Simulation summary

HSE06 gives a (11-20) slab of intermetallic SrPtZn in P-6m2 (6.5 Å thick) a calculated band gap of 0.00 eV.

PBEsol predicts that Ba4Co4Si3Ge in I4mm has a density of states within about 0.4 eV of the Fermi energy of 0.750 states/eV per atom and a mixing energy relative to BaCoSi and BaCoGe in the P4/nmm structure of 0.349 meV/atom.

r²SCAN predicts that a (100) slab of BaRuRhP2 (barium ruthenium rhodium phosphide) in I-4m2 (5.9 Å thick) has a surface formation energy of 1.46 J m-2.

PET-MAD-S 1.6 (machine-learned potential) gives a (010) slab of intermetallic TaW3Mo4 in Immm (8.9 Å thick) a surface formation energy of 3.15 J m-2.

r2SCAN+rVV10 gives a neutral cobalt-site vacancy (V_Co) (site 1 of 3) in intermetallic Ru2RhCo3Al6 in Pm (36-atom supercell) a density of states within about 0.4 eV of the Fermi energy of 0.351 states/eV per atom.

PBEsol predicts that Ca2MgZn3 in P63/mmc has a density of states within about 0.4 eV of the Fermi energy of 0.548 states/eV per atom.

WC gives fluorine at the oxygen position (F_O) (next to 3 Ga and 1 Ni) in NiGa2O4 (nickel gallate) in Imma (on 1 of 16 sublattice sites) (remark: not the ground state; doubtful: the moment doesn't fit the electron count, so bands are partly filled on this k-mesh) a total spin moment per cell of 7.292 Bohr magnetons and a largest local spin magnetic moment μ_spin of 1.495 Bohr magnetons.

r2SCAN-L predicts that intermetallic PtIn4Ga in P4/mmm has a volume per atom of 23.6 Å3/atom.